formula  system  method  remark  result
β-Si3N4(0001) with 6.0 NH2 and 6.0 NH per nm²  surface N atom (bonded to 2 H and Si, and to Hf of the adsorbate; donating an H bond to N; 0.1 Å below the adsorbate-free surface's top heavy atom; one of 3 alike) beside the adsorbed product of the step Hf-N-H* + SiH2Cl2 → Hf-N-SiH2Cl* + HCl (earlier: HfCl4 binds at N-H and loses Cl as HCl, then NH3 replaces the grafted group's Cl with NH2, releasing HCl (three times)), coverage 0.67 per nm²  r2SCAN on r2SCAN+rVV10 geometries  the product may have lower forms  N Bader charge (ground state) -1.62 e; final-state Bader charge of N, including the core-hole charge -1.46 e; full span of initial-state N 1s XPS shifts within the set of like atoms (highest − lowest) 0.33 eV
dried a-SiO₂ with strained, exposed Si atoms and 1.4 free OH groups per nm²  N atom (bonded to N and C, and to Si of the surface) of intact adsorbed benzotriazole, θ = 0.69 nm⁻²  r2SCAN on r2SCAN+rVV10 geometries  one small patch, and a learned potential made the glass; the surface is metastable, as it has a lower form  N Bader charge (ground state) -0.85 e; final-state Bader charge of N, including the core-hole charge -0.91 e; adsorbate's uptake of Bader electrons in response to core ionisation (overstates the charge transfer) 0.12